Within r²SCAN with HSE06 band edges, La on Ca's site in titanite-type CaGe2O5 [C2/c] is found to have a transition level above valence band (+1/0) of 4.59 eV and a transition level below conduction band (+1/0) of 0.04 eV.